Relaxed structures from a DFT study of N on O's site near the interface of amorphous HfO2 on amorphous InGaZn4O7

They can include metastable forms and reference structures, such as a clean host or a free molecule. Learned potentials proposed many of the starting structures, and made any amorphous part.

A periodic cell (Ga22Hf80In22NO313Zn88, charge -1), relaxed in HSE06:
526
Lattice="11 11 0 -11 11 0 0 0 26.5684" pbc="T T T"
O -6.49 8.577 0.058
O 4.372 8.636 0.106
O -0.044 7.093 0.539
O 2.941 6.494 0.642
O 2.989 17.496 0.636
O -0.014 18.19 0.567
O 9.555 9.572 0.707
In 1.359 2.515 0.928
O -4.148 8.986 0.902
O 6.718 8.966 0.944
O -1.248 9.492 0.887
In 1.44 13.553 0.852
Zn 0.184 10.796 1.034
Zn -3.633 7.109 1.089
O -8.929 9.987 1.087
Zn -3.643 18.119 1.099
O -4.822 5.569 1.281
O -4.832 16.562 1.322
Zn -7.999 8.374 1.385
Zn 2.852 8.373 1.428
Zn -5.086 12.806 1.409
Zn 5.869 12.847 1.444
O 1.306 4.511 1.463
O 1.877 9.979 1.5
O -5.763 10.974 1.531
O 5.175 11.014 1.497
O 1.318 15.519 1.471
In -2.965 10.535 1.573
In 7.912 10.527 1.622
Zn 4.416 16.977 1.948
Zn 4.412 6.033 1.963
O -0.137 12.601 2.012
O -0.195 1.828 2.144
Zn -7.646 11.099 2.09
Zn 3.328 11.097 2.146
Zn -0.845 19.134 2.101
Zn -0.827 7.907 2.179
O -3.167 12.453 2.28
O 7.748 12.478 2.294
Zn -5.39 9.176 2.472
Zn 5.498 9.157 2.513
O -8.379 12.857 2.482
O 2.61 12.889 2.476
O 5.305 14.325 2.541
O -5.595 14.226 2.596
O -2.195 4.174 2.732
Zn -4.146 4.418 2.729
O -2.104 15.145 2.674
Zn -4.09 15.382 2.698
Ga -1.772 2.417 2.834
O -2.575 7.26 2.791
O -6.691 7.827 2.825
Ga -1.693 13.387 2.758
O -2.524 18.303 2.76
O 4.206 7.811 2.877
Zn 1.46 5.182 3.217
Zn 1.479 16.202 3.224
O 3.449 5.42 3.604
O -3.928 9.986 3.585
O 7.029 9.963 3.591
O 3.451 16.48 3.638
Zn 0.941 1.87 3.726
O 0.096 6.512 3.674
Zn 0.983 12.859 3.72
In -7.282 14.208 3.712
O 0.122 17.479 3.723
In 3.707 14.232 3.758
O -0.745 9.18 3.934
O -0.716 20.189 3.893
O -7.046 10.582 3.969
O 3.978 10.591 4.008
In -1.942 16.736 4.094
In -1.995 5.727 4.153
O 1.714 3.54 4.445
Zn -2.784 8.683 4.424
Zn 8.213 8.676 4.418
Zn -5.249 11.236 4.373
Zn 5.768 11.227 4.423
O 1.72 14.548 4.449
O -1.042 12.893 4.493
Ga 3.691 18.147 4.509
O -1.173 1.879 4.587
Ga 3.604 7.045 4.601
O 2.177 8.36 4.596
O -3.904 15.894 4.614
O 2.203 19.365 4.577
O -3.97 4.92 4.656
Zn -0.871 10.958 4.716
Zn 10.106 10.958 4.707
Ga 0.393 7.957 4.785
Ga 0.407 18.953 4.769
O -6.005 13.085 5.034
O 5.016 13.097 5.036
O -9.747 11.329 5.101
O 1.272 11.317 5.095
Ga 2.728 10.04 5.167
Ga -8.279 10.067 5.162
Zn -4.657 14.384 5.473
Zn 6.343 14.397 5.534
O -2.739 7.215 5.687
O -5.964 7.428 5.708
O 5.03 7.394 5.707
O -2.734 18.202 5.658
Zn 1.022 4.69 5.911
O -0.986 4.975 5.881
Zn 0.988 15.688 5.927
O -1.004 15.955 5.863
Zn -1.47 3.078 6.14
Zn -4.504 6.174 6.128
O 8.875 10.416 6.114
O -2.107 10.457 6.117
Zn -1.461 14.064 6.093
Zn -4.483 17.16 6.064
O 2.36 6.091 6.243
O -5.005 10.878 6.374
O 5.987 10.852 6.405
O 2.266 17.054 6.409
O 0.074 7.942 6.589
O 0.044 18.959 6.563
Ga 1.163 1.368 6.654
Ga 1.185 12.345 6.659
O -3.255 13.439 6.737
Zn -5.667 9.023 6.774
Zn 5.307 8.962 6.832
Zn -6.351 12.333 6.769
Zn 4.671 12.326 6.779
O 7.726 13.439 6.79
O 0.441 3.011 6.942
O 3.27 9.512 6.889
O -7.686 9.588 6.868
Ga -3.337 11.533 6.941
O 0.434 13.974 6.932
O -5.649 15.518 6.884
O 5.334 15.53 6.933
Ga 7.665 11.51 6.954
In -1.552 6.579 7.335
Zn -0.84 9.577 7.343
In -1.554 17.571 7.31
O 2.854 12.133 7.406
O -8.171 12.178 7.421
Zn -0.841 20.579 7.366
Zn 3.709 5.334 7.463
Zn 2.005 7.674 7.548
Zn 3.665 16.29 7.508
Zn 1.892 18.584 7.631
O 0.108 0.301 7.723
O 0.143 11.265 7.726
O -3.386 5.548 8.007
O -3.381 16.545 7.986
O 6.28 8.344 8.421
O -4.684 8.359 8.372
In -4.429 14.686 8.419
In 6.572 14.665 8.45
Ga -8.345 10.47 8.462
Ga 2.667 10.458 8.492
O -5.774 13.05 8.505
O 5.238 13.023 8.523
Zn 0.631 3.907 8.732
O -1.643 8.405 8.729
O -3.321 11.273 8.748
Zn 0.635 14.892 8.72
O -0.316 16.59 8.717
O -0.341 5.588 8.751
O 3.501 6.885 8.779
O 7.695 11.255 8.761
O -1.618 19.401 8.758
O 1.459 20.089 8.835
O 2.591 4.167 8.928
O 1.483 9.074 8.882
O 2.598 15.137 8.934
O 3.485 17.898 8.9
Zn -7.697 13.371 9.21
Zn 3.324 13.354 9.226
Ga 0.248 0.934 9.452
Zn -6.384 8.361 9.492
Ga 0.256 11.921 9.452
In -4.267 6.461 9.642
O 4.193 10.246 9.631
O -6.816 10.264 9.598
Zn 5.752 11.519 9.618
Zn -5.271 11.555 9.602
In -4.263 17.502 9.602
Zn 4.568 8.313 9.673
O -0.312 2.602 9.827
In 7.705 9.35 9.834
In -3.335 9.357 9.803
O -8.956 11.77 9.839
O 2.056 11.788 9.831
O -0.319 13.587 9.81
O -5.641 15.94 10.057
O 5.358 15.893 10.055
In -0.117 8.932 10.236
In -0.066 19.957 10.298
In 3.309 5.551 10.431
O -0.886 10.871 10.375
O 10.121 10.9 10.408
Zn -2.758 12.361 10.433
O -3.652 14.13 10.394
O 7.386 14.127 10.419
Ga -0.736 5.925 10.485
Zn 8.277 12.356 10.45
In 3.308 16.504 10.469
Ga -0.716 16.941 10.45
O -2.576 6.108 10.906
O -4.952 7.986 10.875
O 6.218 8.046 10.928
O -2.561 17.126 10.854
O -6.952 13.123 11.049
O 0.543 18.134 11.045
O 0.467 7.163 11.091
O -4.121 10.997 11.085
O 6.929 11.01 11.109
O 4.083 13.098 11.057
Zn 5.587 14.342 11.376
Zn -5.449 14.372 11.363
O -2.096 8.874 11.474
In -7.668 10.991 11.536
O -2.01 19.879 11.502
O 3.732 7.312 11.602
In 3.347 11.012 11.551
Zn -2.573 15.279 11.6
Zn -2.56 4.261 11.665
O -0.541 4.563 11.728
O -0.574 15.565 11.689
Zn -0.244 2.623 11.785
Zn -0.24 13.636 11.768
O -9.399 9.809 11.934
O 1.596 9.904 11.973
Zn 2.019 8.04 12.116
O 2.3 15.606 12.081
O 3.713 17.896 12.103
O 2.411 4.713 12.152
Zn -1.556 10.616 12.231
Zn 2.053 18.954 12.174
Zn 9.442 10.625 12.277
O -1.923 12.592 12.28
O 9.091 12.602 12.337
Zn -8.263 13.703 12.404
Zn 2.753 13.685 12.413
Zn -2.725 18.399 12.512
Zn -2.683 7.396 12.565
Ga -5.834 7.941 12.606
Ga 5.168 8.015 12.591
O -6.291 9.729 12.577
O 4.759 9.819 12.629
Zn -4.632 10.776 12.939
O 1.031 1.846 12.968
Zn 6.43 10.818 12.969
O 1.019 12.867 12.973
Zn 0.578 5.475 13.092
Zn 0.563 16.442 13.058
O -5.866 14.991 13.198
O 5.16 15.016 13.173
O -4.439 7.021 13.43
O 6.522 7.017 13.406
O -7.255 11.925 13.453
O 3.706 11.985 13.473
O -2.83 15.086 13.519
O -2.797 4.102 13.586
Zn 3.498 16.133 13.607
O 1.466 7.146 13.734
Zn -9.935 10.838 13.7
Zn 1.053 10.882 13.705
Zn 3.471 4.965 13.812
O -4.459 12.603 13.796
O 6.569 12.638 13.816
O -1.47 17.652 13.849
O 1.385 18.11 13.777
O -1.415 6.658 13.885
O -0.79 9.961 13.865
Ga -2.735 13.262 13.852
Ga 8.303 13.276 13.924
Zn -4.511 16.084 13.946
O -0.785 20.961 13.919
Zn -4.496 5.082 13.992
Zn -0.219 8.121 14.32
O -3.824 9.586 14.277
O 7.207 9.581 14.282
Zn -0.272 19.089 14.349
O 2.921 3.131 14.428
O 2.963 14.233 14.415
O -0.055 4.275 14.64
O 4.506 8.149 14.632
Zn -6.918 10.245 14.605
Zn 4.076 10.29 14.598
O -0.072 15.256 14.608
O -6.464 8.189 14.708
Hf -6.194 13.202 14.698
Hf 4.817 13.258 14.678
O -8.796 9.695 14.881
O 2.207 9.734 14.917
Hf 1.082 2.643 15.01
Hf 1.144 13.699 14.975
O -1.697 12.508 15.166
O 9.375 12.564 15.236
Hf -1.742 16.234 15.295
Hf -1.708 5.253 15.362
Hf 2.593 7.71 15.417
Hf -2.247 10.318 15.366
Hf 8.775 10.283 15.424
O 3.127 16.757 15.429
Hf 2.585 18.703 15.42
O 3.062 5.739 15.523
Hf -4.485 7.839 15.54
Hf 6.54 7.837 15.508
O -3.718 5.892 15.626
O -10.022 11.792 15.572
O 0.98 11.862 15.588
O -3.747 16.871 15.585
O -6.221 11.665 16.026
O 4.774 11.704 16.013
O 5.125 14.779 16.039
O 0.655 7.912 16.133
O -2.519 8.341 16.109
O -5.947 14.748 16.062
O -2.515 19.319 16.108
O -2.828 14.729 16.192
O 0.658 18.938 16.157
O -2.786 3.757 16.262
O 7.545 11.474 16.515
O -0.725 9.98 16.592
O -3.45 11.442 16.55
O -0.751 20.958 16.715
O 1.794 3.281 16.815
O 1.831 14.308 16.803
O 5.858 9.118 16.948
Hf -9.686 10.233 16.884
Hf 1.323 10.278 16.861
O -5.604 6.577 17.024
O 5.415 6.585 16.999
O -5.12 9.099 17.01
O -1.211 16.989 17.05
O -1.168 6.019 17.143
Hf 3.389 15.62 17.103
Hf 3.363 4.587 17.197
O 2.917 8.748 17.189
O -8.071 8.767 17.171
Hf -2.26 13.061 17.211
Hf 8.733 13.056 17.278
Hf -4.394 4.721 17.39
Hf -4.395 15.705 17.363
Hf -0.892 8.032 17.451
Hf -0.837 18.952 17.527
Hf 5.859 11.081 17.647
Hf -5.136 11.055 17.671
O -9.053 11.691 18.034
O -0.75 14.484 18.027
O -0.748 3.49 18.11
O 1.957 11.699 18.067
Hf -6.53 7.923 18.201
Hf 4.507 7.923 18.169
O -0.819 1.017 18.317
O -0.835 12.011 18.277
O -3.74 13.857 18.32
O 2.963 17.219 18.271
O 3.01 6.22 18.36
O 7.26 13.906 18.368
Hf 0.918 2.27 18.538
Hf 0.909 13.296 18.502
O -6.088 15.264 18.521
O 4.878 15.261 18.489
O 0.346 9.376 18.623
O -3.297 16.796 18.708
O 0.424 20.289 18.698
O -3.309 5.823 18.758
O -2.234 8.662 18.906
O -2.237 19.644 18.9
O -6.239 9.874 18.98
O 4.787 9.867 18.957
O -3.491 11.294 19.009
O 7.526 11.352 18.963
O 0.178 17.645 19.149
O 2.364 3.79 19.189
Hf -1.448 5.084 19.209
O -5.916 12.495 19.207
O 5.087 12.482 19.193
O 2.31 14.802 19.193
Hf -1.411 16.092 19.154
O 0.335 6.848 19.346
Hf -1.63 10.601 19.568
Hf 9.355 10.577 19.573
O -5.343 7.425 19.826
O 5.634 7.395 19.826
Hf 1.832 16.691 20.027
Hf 1.865 5.665 20.098
Hf -6.781 14.222 20.12
Hf 4.17 14.229 20.078
Hf -3.319 7.68 20.286
Hf -3.751 12.996 20.313
Hf 7.209 12.997 20.343
Hf -3.33 18.657 20.273
O -2.346 3.653 20.438
Hf 1.076 8.743 20.356
O -8.578 10.493 20.449
O -2.319 14.612 20.373
O 0.72 1.996 20.548
O 2.418 10.279 20.548
Hf 4.373 10.958 20.541
O 0.65 12.987 20.507
O 2.797 18.595 20.502
Hf 1.196 19.931 20.509
Hf -6.603 11 20.559
O -0.031 4.653 20.734
O 2.74 7.542 20.676
O -0.037 15.655 20.748
O -1.986 12.115 20.843
O 8.989 12.143 20.829
O -1.981 6.406 20.922
O -2.019 17.366 20.908
O -0.099 10.323 21.039
O -0.177 21.385 21.042
O -5.063 14.421 21.106
O 5.878 14.427 21.099
O 3.547 15.996 21.139
O 3.581 4.971 21.201
O 8.278 9.509 21.224
O 3.337 12.646 21.169
O -2.61 9.507 21.275
O -7.572 12.683 21.313
O -4.793 11.528 21.419
O 6.168 11.494 21.411
Hf -0.919 2.704 21.544
Hf -6.303 7.424 21.648
Hf -0.96 13.738 21.574
Hf 4.705 7.355 21.67
Hf 1.592 11.685 21.815
O 4.736 9.414 21.867
O -6.28 9.468 21.894
Hf -9.339 11.72 21.973
O 6.721 7.922 22.146
O -4.275 8.008 22.139
O -0.02 7.956 22.052
O -0.124 18.975 22.057
O 1.415 5.883 22.337
O 1.411 17.023 22.282
Hf -0.755 16.894 22.432
Hf -0.76 5.863 22.456
O -5.25 5.907 22.571
O -9.314 9.605 22.597
O 5.712 5.854 22.671
Hf 6.637 9.976 22.659
Hf -4.38 10.063 22.717
O -3.117 13.529 22.666
O 7.76 13.498 22.661
Hf -1.09 9.848 22.836
O -0.13 1.203 22.926
O -0.123 12.168 22.93
Hf 6.534 15.106 22.942
Hf -1.077 20.841 22.873
O 1.846 3.166 23.034
O 1.628 9.722 22.996
O 1.782 14.325 23.012
Hf -4.423 15.066 22.977
Hf 2.982 15.773 23.112
O -0.686 3.887 23.208
Hf 3.009 4.67 23.157
O -0.674 14.944 23.205
O 3.539 18.22 23.316
O -2.705 5.488 23.393
O 3.569 7.255 23.361
Hf 1.552 7.694 23.439
O -2.724 16.49 23.412
O -2.676 10.881 23.548
O 8.28 10.888 23.511
Hf 1.494 18.814 23.464
O 4.644 14.528 23.638
O -6.339 14.478 23.656
O -2.123 8.255 23.766
O 2.367 12.004 23.76
O -2.198 19.291 23.792
O -8.73 11.82 23.99
Hf -3.852 7.091 24.061
Hf -3.886 18.061 24.116
O -5.219 11.57 24.215
O 5.728 11.6 24.222
Hf 0.595 2.416 24.513
O -0.022 6.701 24.468
O -4.884 8.889 24.473
O 6.061 8.887 24.479
Hf 0.578 13.484 24.479
O -0.024 17.701 24.49
Hf -3.207 12.514 24.636
Hf 7.633 12.508 24.563
O -0.207 9.669 24.735
N -0.088 20.7 24.727
Hf 4.049 12.911 24.838
Zn -1.834 4.135 24.88
O 2.478 5.646 24.869
Hf -6.972 12.89 24.872
Zn -1.824 15.149 24.893
O 2.501 16.636 24.9
Hf 1.852 10.439 24.982
O -3.779 14.584 24.967
O 7.273 14.592 24.952
O -1.422 13.11 25.089
O -1.483 1.854 25.156
O -5.356 6.085 25.175
O 2.268 19.416 25.231
O 5.588 6.124 25.269
O 2.143 8.411 25.254
Hf -7.054 7.13 25.421
Hf 3.901 7.163 25.471
Hf -1.121 8.091 25.634
Hf -9.108 10.387 25.62
O 2.427 13.87 25.634
Hf -1.138 19.093 25.61
O 2.401 2.881 25.664
O -0.047 4.057 25.739
O 3.678 11.036 25.727
O 0.029 15.106 25.764
O -2.788 7.003 25.887
O -7.191 11.098 25.856
O -2.813 17.96 25.902
Hf -5.351 10.186 26.042
Hf 5.568 10.175 26.047
Zn 9.98 11.084 25.973
O 0.833 11.877 26.037
O 0.734 0.998 26.158
Zn 5.966 15.409 26.234
O 7.353 11.315 26.256
O -3.645 11.389 26.299
O 5.205 13.591 26.315
Zn -5.076 15.408 26.255
Hf 1.09 5.614 26.386
O -5.856 13.608 26.353
Hf 1.102 16.686 26.401
